crystal & symmetry & system & method & remark & result \\
\hline
IrMg₄Rh₃ & R3̄m & neutral Ir monovacancy, 32-atom supercell & r2SCAN+SOC & - & density of states within about 0.4 eV of the Fermi energy 0.699 states/eV per atom \\
YAu3Ga2 & C2/m & (001) surface, 12.7 Å film & PBEsol & - & WF 3.95 eV \\
ordered Mo₀.₅W₀.₅Rh₂ & P1̄ & - & PBEsol & - & bulk modulus 310 GPa \\
Ge₂Pd₂S₄SeTe & Cm & - & HSE06 & doubtful: it includes the strain energy of another functional's geometry & mixing energy relative to PdGeS₂Se and PdGeS₂Te in the C2/m structure 0.969 meV per atom \\
FeGa₁₂Mn & Amm2 & - & r2SCAN+SOC & - & density of states within about 0.4 eV of the Fermi energy 0.333 states/eV per atom \\
tetragonal YOCl & P4/nmm & - & HSE06@PBE & - & calculated largest gap near E_F 6.652 eV; calculated occupied-unoccupied gap 6.652 eV \\
Pt3Se4Te2 & - & sheet & r2SCAN & doubtful & conduction band minimum below the vacuum level 3.98 eV \\
InGaNAs & Pmm2 & neutral In vacancy, 32-atom cell & PBEsol & - & density of states within about 0.4 eV of the Fermi energy 0.109 states/eV per atom \\
MgCd2ZnS4 & R3m & (11-20) surface, 10.0 Å film & WC & - & ionization potential (IP) 6.02 eV \\
Au₂F₈Mg & C2/m & S substitutional on F (site 1 of 3), site fraction 1/24 & HSE06+D3 & - & calculated largest gap near E_F 2.113 eV; calculated occupied-unoccupied gap 2.113 eV; total spin magnetic moment of the cell 1 μ_B; largest local spin magnetic moment μ_spin 0.566 μ_B \\
WCuAl & P3112 & - & r2SCAN & - & E_f 0.22 eV atom⁻¹ \\
Cd₆SSe₅ & P31m & (101̄0)-oriented surface, 6.4 Å thick film & r2SCAN & - & surface energy γ 0.36 J/m^2 \\
Ba2CuO3 & Immm & Zn substituting for Cu, 1 in 5 & PBEsol & - & ΔE_sub -0.75 eV \\
UHg2 & P6/mmm & (10-10) surface, 17.6 Å film & r2SCAN & - & density of states within about 0.2 eV of the Fermi energy 0.775 states/eV per atom; spin polarization ratio near the Fermi energy 39.50 %; largest local spin magnetic moment μ_spin 3.278 μ_B \\
AlNaSe₂ & I4̄2d & (110)-oriented surface, 4.7 Å thick film & HSE06 & - & ionization potential (IP) 6.13 eV \\
KS₂Ti & R3m & neutral S monovacancy (site 2 of 2), 28-atom supercell & r2SCAN & - & average outward displacement of the defect's nearest neighbors 0.377 angstrom; max. displacement of host atoms 0.398 angstrom \\
Al₄GeRh & I4₁/amd & (110)-oriented surface, 4.2 Å thick film & r2SCAN & - & average nearest-neighbor distance 2.464 angstrom; slab thickness d between the centres of the outermost atoms 3.019 angstrom; closest atom–atom distance 2.367 angstrom \\
In₃La₂Rh₂ & C2/m & (100)-oriented surface, 9.4 Å thick film & N12 & - & WF 2.92 eV \\
BiF₃ & Pnma & neutral F monovacancy (3-fold site), 32-atom supercell & LDA & - & total spin magnetic moment of the cell 1 μ_B; largest local spin magnetic moment μ_spin 0.790 μ_B \\
Mg2HgZnSe4 & I-42m & (100) surface, 8.9 Å film & PET-OMat-S+D3(BJ) (machine-learned potential) & - & surface energy γ 0.88 J/m^2 \\
Ta3Ru & Fm-3m & - & r2SCAN & - & lattice parameter a 6.430 angstrom; density 16.09 g/cc; average nearest-neighbor distance 2.784 angstrom; closest atom–atom distance 2.784 angstrom \\
AlGa₇S₂Se₆ & P3m1 & - & r2SCAN+D3(BJ) & - & lattice parameter a 3.709 angstrom; c-axis lattice parameter 31.93 angstrom \\
AcHO2 & P21 & - & rMGGAC & - & electron effective mass 0.42 m_0 \\
D019 Ti3Sn & P63/mmc & Cd substituting for Sn, 1 in 6 & HSE12s & - & density of states within about 0.4 eV of the Fermi energy 0.764 states/eV per atom \\